Computed values

At the HSE06 hybrid DFT level, Sc(Hf)-Sc(Hf) in baddeleyite-type HfO2 (remark: the host may rearrange around Sc_Hf–Sc_Hf(+2); the host may rearrange around Sc_Hf(+1)) shows a pairing energy (isolated defects minus complex) for Sc(Hf)[1+] + Sc(Hf)[1+] ⇌ (Sc(Hf)–Sc(Hf))[2+] of 1.36 eV.